First-principles data

Q: What does r2SCAN give for cubic La7Zn [Fm-3m]?
A: The mean Bader basin volume V_Bader of La is 32.9 Å^3 and the mean Bader basin volume V_Bader of Zn is 33.6 Å^3.

Q: What does r2SCAN give for YScAgIn [F-43m]?
A: The mean Bader basin volume V_Bader of Y is 16.9 Å^3, the mean Bader basin volume V_Bader of Sc is 13.6 Å^3, the mean Bader basin volume V_Bader of Ag is 28.9 Å^3 and the mean Bader basin volume V_Bader of In is 34.1 Å^3.

Task: estimate the r2SCAN result for Ce4Ni6Al23 [C2/m].
Answer: mean Bader basin volume V_Bader of Ce 20.9 Å^3, mean Bader basin volume V_Bader of Ni 27.5 Å^3 and mean Bader basin volume V_Bader of Al 13.1 Å^3

Task: estimate the r2SCAN result for tetragonal GeHf2Sb3 [P-4m2].
Answer: mean Bader basin volume V_Bader of Hf 15.2 Å^3, mean Bader basin volume V_Bader of Ge 20.5 Å^3 and mean Bader basin volume V_Bader of Sb 27.6 Å^3

Q: What does r2SCAN give for Y7Pd2Zn [P4/mbm]?
A: The mean Bader basin volume V_Bader of Y is 23.3 Å^3, the mean Bader basin volume V_Bader of Pd is 35.0 Å^3 and the mean Bader basin volume V_Bader of Zn is 36.1 Å^3.

Task: estimate the r2SCAN result for SrVOSe2 [C2/m].
Answer: mean Bader basin volume V_Bader of Sr 17.1 Å^3, mean Bader basin volume V_Bader of V 9.8 Å^3, mean Bader basin volume V_Bader of O 14.1 Å^3 and mean Bader basin volume V_Bader of Se 28.3 Å^3

Task: estimate the r2SCAN result for orthorhombic CuO3Ta [Pnma].
Answer: mean Bader basin volume V_Bader of Cu 11.8 Å^3, mean Bader basin volume V_Bader of Ta 9.1 Å^3 and mean Bader basin volume V_Bader of O 11.7 Å^3

Task: estimate the r2SCAN result for Ti2AuIn [P4/mmm].
Answer: mean Bader basin volume V_Bader of Ti 12.4 Å^3, mean Bader basin volume V_Bader of Au 25.8 Å^3 and mean Bader basin volume V_Bader of In 21.1 Å^3

Task: estimate the r2SCAN result for tetragonal Au4Ba2GaIn2 [I4/mmm].
Answer: mean Bader basin volume V_Bader of Ba 25.9 Å^3, mean Bader basin volume V_Bader of Au 29.3 Å^3, mean Bader basin volume V_Bader of In 24.5 Å^3 and mean Bader basin volume V_Bader of Ga 16.5 Å^3

Q: What does r2SCAN give for tetragonal CrMoNb2 [P4/mmm]?
A: The mean Bader basin volume V_Bader of Nb is 15.6 Å^3, the mean Bader basin volume V_Bader of Mo is 17.9 Å^3 and the mean Bader basin volume V_Bader of Cr is 14.5 Å^3.

Task: estimate the r2SCAN result for monoclinic C3Ca4N2Ni3 [C2/m].
Answer: mean Bader basin volume V_Bader of Ca 13.6 Å^3, mean Bader basin volume V_Bader of Ni 18.2 Å^3, mean Bader basin volume V_Bader of C 12.1 Å^3 and mean Bader basin volume V_Bader of N 16.2 Å^3

Q: What does r2SCAN give for monoclinic NiSi2Ti2 [C2/m]?
A: The mean Bader basin volume V_Bader of Ti is 10.6 Å^3, the mean Bader basin volume V_Bader of Ni is 14.0 Å^3 and the mean Bader basin volume V_Bader of Si is 17.0 Å^3.